Calculated properties

## non-crystalline In-Ga oxide of metal composition In:Ga = 1:1, O atom (bonded to 1 In and 2 Ga; 3.99 Å from the defect) at interstitial H (charge +1; as a hydroxyl; nearest metals Ga at 2.4 Å, Ga at 2.4 Å, In at 2.8 Å, In at 2.9 Å and Ga at 3.0 Å)
LAK on r2SCAN geometries results
remark: such values missed their lab check; a learned potential made the glass; includes a lasting rearrangement of the glass
¹⁷O quadrupole coupling constant (C_Q): 4.50 MHz

## O vacancy with added N near the amorphous SiO2/amorphous InGaZnO4 interface, 3.1 Å into the amorphous InGaZnO4 from interface 2
HISS results
remark: one site in one model; the passivant doesn't stay bonded at the defect; includes a wider rearrangement of the stack; an unsure charge correction; its depth differs with its charge; the same calculation in HSE06 missed its lab check
+5/0 trap level above the valence band edge of amorphous InGaZnO4: 2.42 eV
+5/-1 trap level above the valence band edge of amorphous InGaZnO4: 2.43 eV

## m-HfO2, pair made of Sc at the Hf position and W at the Hf position, charge +2, spin 1/2, about C1 symmetry, nucleus: Sc with 7 O at 2.09 to 2.30 Å, part of the defect, 2.18 Å from the atom with the most spin
PBEsol on HSE06 geometries results
Voronoi spin population of the atom: -0.006 electrons

## initially bare hexagonal La2O3(0001), after replacing 1.7 O per nm² by 2 Cl each, reaction O(surface) + 2 HCl(g) → 2 Cl(surface) + H2O(g), 1.20 nm² cell
RPBE//r2SCAN+rVV10 results
remark: not checked against measurements
integral reaction energy at this coverage, averaged from zero coverage: -1.80 eV
average reaction energy from 0.8 per nm² to this coverage: -1.84 eV

## Li on Ni's site in amorphous Ni50Ta50, mean over sites
r²SCAN results
remark: not checked against measurements; a learned potential made the glass; only 2 sites gave a value
substitutional defect formation energy (bulk Li and bulk Ni reservoirs): 1.34 eV

## cyclo[C(O)CH2CH2CCHCH2CH2CH]_ads → cyclo[C(O)CCH2CH2CHCCH2CH2]_ads + H_ads at the platinum (111) surface
rev-vdW-DF2 results
length of the breaking C-H bond in the transition state: 1.56 Å
modulus of the imaginary harmonic frequency of the transition structure on a rigid slab: 774 cm-1
net Bader charge on the adsorbate in the activated complex: -0.13 e
E_ZPE(TS) − E_ZPE(IS): -0.15 eV

## Pca2₁ ZrO2 with 3.12% La on cation sites and 1.56% Cl on anion sites, stress-free, one quasi-random Zr31LaO63Cl cell, lowest unconstrained path found for polarization reversal in 32 formula units
HSE06 on r2SCAN+rVV10 geometries results
remark: the saddle is unconfirmed
calculated energy band gap (at the transition state): 5.59 eV

## Si on Ga's site with added H near the interface of Si3N4 on the polar faces of GaN, 3.3 Å into the GaN from interface 1, the Ga face, (0001), of GaN against Si3N4
r²SCAN results
remark: one site in one model; the passivant doesn't stay bonded at the defect; its depth differs with its charge; the same calculation in HSE06 missed its lab check
(+2/+1) charge transition level above the VBM of GaN: 1.87 eV
(+1/0) charge transition level above the VBM of GaN: 2.22 eV

## InP (indium phosphide), pair made of Mg at the In position and a P antisite on the In site, charge -1
r²SCAN results
QTAIM charge of a single In atom 3.6 Å away from the defect centre: 0.82 e
QTAIM charge of a single P atom 3.7 Å away from the defect centre: -1.05 e
mean QTAIM charge q(In) of 2 atoms 4.1 Å from the centre of the defect: 0.81 e
Bader charge of one P atom 4.1 Å from the defect center (lower value of the 2 types at that distance): -1.07 e
Bader charge on a single P atom at 4.1 Å from the defect centre, the higher of 2 distinct values there: -0.82 e
mean QTAIM charge q(In) of 2 atoms 4.7 Å from the centre of the defect: 0.81 e

## Al(CH3)Cl* → Al(CH3)* + Cl* step on Al-terminated D0₂₃-ZrAl3(110)
harmonic transition-state theory on RPBE//rev-vdW-DF2 results
log10(k1/s⁻¹), forward step, T = 200 °C: 11.7
log10(k1/s⁻¹), forward step, T = 300 °C: 11.9
log10(k1/s⁻¹), forward step, T = 400 °C: 12.0
log10 of the reverse rate constant in s⁻¹ at 300 °C, per site at unit coverages: 10.8

## gas-phase protolysis Sc(Me-amd)Cp2 + CH3OH → Sc(CH3O)Cp2 + HMe-amd, HMe-amd: N,N'-dimethylacetamidine, Me-amd: N,N'-dimethylacetamidinate
transition-state theory with Eckart tunneling on PBE0-D3(BJ)//ωB97X-D3(BJ) results
remark: the same calculation in ωB97M-V missed its lab check on rates; overstated, as the saddle lies below the reactants
log₁₀[k∞(100 °C)/(cm³ molec⁻¹ s⁻¹)]: -15.2
log₁₀[k∞(200 °C)/(cm³ molec⁻¹ s⁻¹)]: -15.3
log₁₀[k∞(300 °C)/(cm³ molec⁻¹ s⁻¹)]: -15.4
log₁₀[k∞(400 °C)/(cm³ molec⁻¹ s⁻¹)]: -15.4

## gaseous HfMe(OMe), name: methoxo(methyl)hafnium
binary-encounter-Bethe (BEB) theory on G0W0 levels//ωB97X-D3(BJ) results
remark: not checked against measurements
electron-impact TICS at 50 eV: 14.0 Å²
electron-impact TICS at 70 eV: 14.3 Å²
electron-impact TICS at 100 eV: 13.6 Å²
electron-impact TICS at 200 eV: 10.6 Å²
electron-impact TICS at 500 eV: 6.15 Å²
electron-impact TICS at 1000 eV: 3.72 Å²

## short-circuited capacitor of tetragonal P4mm PbZr0.5Ti0.5O3(001) with O-terminated IrO2(101) electrodes, 11 cation planes thick, ending in PbO, ordered alloy, rutile IrO2 strained to fit the film, single domain
PBEsol on r2SCAN+rVV10 geometries results
remark: the same calculation in r2SCAN+rVV10 missed its lab check; the electrode is strained by up to 5.9%; an interface reacted; includes any change in the interface's bonding
Φn(P away from electrode) − Φn(P toward electrode): 0.42 eV

## diffusion of the interstitial O along the coincidence interface of Si-terminated NiSi2(111) with Si-terminated 3C-SiC(111), matched at 9:13 surface cells, rotated by 13.9°, SiC strained by 2.9% and 2.9%
r²SCAN results
remark: this method missed its lab check; an idealized interface
migration barrier Em, [-101] direction: 1.98 eV
migration barrier Em, [1-21] direction: 1.98 eV
lowest activation energy for migration along the boundary minus that in the bulk: 1.02 eV
migration barrier in the easiest direction minus the bulk's, plus the segregation energy: -1.28 eV

## P-4m2 InAlP2 doped with 1.4×10²¹ cm⁻³ Be (12.5% of the In sites), ordered alloy, periodic array of neutral dopants, at the undoped r2SCAN lattice, no spin-orbit coupling
r²SCAN results
remark: not checked against measurements
Fermi level depth below the valence band maximum (undoped host, rigid-band approximation, same hole concentration): 0.297 eV
Fermi-level DOS of the undoped crystal in the rigid-band approximation (RBA) at the same hole density p: 9.4e+21 per eV per cm³

## Al(N(CH3)2)F* → Al(N(CH3)2)* + F* on Al-terminated NiAl(100)
harmonic transition-state theory on rev-vdW-DF2 results
remark: this method missed its lab check on barriers
log10(k1/s⁻¹), forward step, T = 200 °C: 6.5
log10(k1/s⁻¹), forward step, T = 300 °C: 7.5
log10(k1/s⁻¹), forward step, T = 400 °C: 8.2
log10 of the reverse rate constant in s⁻¹ at 300 °C, per site at unit coverages: 7.6

## non-crystalline Ga-Zn oxide of metal composition Ga:Zn = 1:5, O atom (neighbours Zn at 1.92 Å (which has 4 O), Zn at 1.94 Å (4 O), Zn at 1.98 Å (4 O); 2.41 Å from the defect) at interstitial H (charge -1; as H on metal; nearest metals Zn at 1.7 Å, Zn at 1.7 Å, Zn at 2.2 Å, Zn at 2.8 Å and Zn at 3.4 Å)
r2SCAN ΔSCF results
remark: not checked against measurements; a learned potential made the glass; usually not the lowest form at this charge; without the cell's charged background, about 0.2 eV higher per unit of positive charge
O 1s binding energy relative to the average for oxygen in the defect-free film: -1.02 eV

## intermediate in the aqueous cleavage of the Si-Si bond of SiH2(SiH3)-SiH3 (a cluster model of silicon) by F⁻, no further explicit waters, etchant at 1 mol/L, associative path; at this point: adduct
ωB97M-V/SMD//B3LYP-D4 results
WBI of the Si–Si bond to the leaving group: 0.78
charge of the central Si in Knizia's intrinsic atomic orbital scheme: 0.59 e
charge of the departing Si atom in the intrinsic atomic orbital basis: 0.14 e
Wiberg bond index of the newly formed Si–F bond: 0.34

## a shorted capacitor of polar (Pca21) Hf0.5Zr0.5O2 (001) between O-ended IrO2(100) electrodes, 8 cation planes thick, ordered alloy, rutile IrO2 strained to fit the film, abrupt single-domain model, polarization counted from cubic fluorite, with 1/2 O removed and 1/2 F added for each outermost cation at its top interface, polarized toward the top interface
RPBE on r2SCAN+rVV10 geometries results
remark: not checked against measurements; an electrode reconstructed; the film became distorted at an interface; the reference film became distorted at an interface
electron barrier shift ΔΦe at the upper interface (nonstoichiometric minus stoichiometric): 0.12 eV

## V2AlC (vanadium aluminum carbide) (P6_3/mmc), MAX-phase structure, in shear on (0001) along [1-100], other stresses relaxed
r²SCAN results
remark: not checked against measurements
critical engineering shear strain at the stress peak: 12.2 %

## Al-Sc compound Al3Sc (Pm-3m), L12 structure, in uniaxial strain normal to (111), lateral lattice held
r²SCAN results
deformation energy ΔE at 18% strain in tension: 212.7 meV atom⁻¹
deformation energy ΔE at 21% strain in tension: 264.2 meV atom⁻¹
deformation energy ΔE at 24% strain in tension: 314.9 meV atom⁻¹

## clean Mo(110), band of the antisymmetric C-H stretch of CH3 bonded to Mo and Si (2 modes per cell) at the reacting site before the step F* + SiMe3* → SiMe3F (earlier: SiMe3F dissociates at its bond to F), 1.1 nm² cell
rev-vdW-DF2 results
remark: not checked against measurements
out-of-plane IR intensity per cell: 0.0 km/mol

## Si-Cl bond cleavage in Si(SiH3)3-Cl (cluster model of halogen-etched Si) by aqueous OH⁻, 4 further explicit waters, etchant at 1 mol/L, associative path
r2SCAN-D4/SMD//B3LYP-D4 results
remark: this method missed its lab check; no saddle was found, so a constrained structure stands in for it
activation free energy from the separated reactants to the first transition state (Si–O bond formation) at 25 °C: 31.1 kJ mol⁻¹

## amorphous SiO2 with 4.1 OH per nm², band of the Si-O stretch of OH bonded to Si (the higher in wavenumber of 2 such; 2 modes per cell) at the reacting site after the step O-H* + Hf(NEtMe)4 → O-Hf(NEtMe)3* + HNEtMe, 1.5 nm² cell
rev-vdW-DF2 results
remark: such values missed their lab check in r2SCAN+rVV10; one small patch, and a learned potential made the glass; the product may have lower forms
harmonic freq. (intensity-weighted avg.): 952 cm-1